DFT results

According to GGA-PBEsol, the (100) surface of Cs$_2$GeCl$_5$Br in I4mm, no. 107 (3.7-Å-thick slab) has an EA of 4.23 eV.

At the HSE06 hybrid DFT level, a neutral oxygen monovacancy (site 4 of 6) in a sheet of HBiSe$_2$O$_6$ (supercell of 30 atoms) (remark: doubtful) shows an EA of 2.23 eV.

According to HISS, the (11$\bar{2}$0) surface of YSiO in R$\bar{3}$m, no. 166 (5.6-Å-thick slab) has an EA of 3.41 eV.

At the r2SCAN+SOC level, the (110) surface of RhNaK$_2$F$_6$ in Fm$\bar{3}$m, no. 225 (11.8-Å-thick slab) shows an EA of 3.11 eV.

At the SCAN+rVV10 level, the (100) surface of Cd3Zn2Se2Te3 in Imm2 (8.7 Å film) shows an EA of 3.90 eV.

According to rMS-RPBEl, a sheet of MoWZrS$_6$ in Cm, no. 8 (N = 2 layers) has an EA of 5.65 eV.

According to DFT-LDA, the (010) surface of tin sesquiselenide (Sn$_2$Se$_3$) in Pnma, no. 62 (8.0-Å-thick slab) (remark: doubtful: the cells may differ in a second way, such as a distortion that only some of them made, so their differences needn't come from the stated change) has an EA of 4.13 eV.

According to vdW-DF2, a sheet of molybdenum nitride trichloride (MoNCl$_3$) in P$\bar{1}$, no. 2 (N = 2 layers) has an EA of 6.22 eV.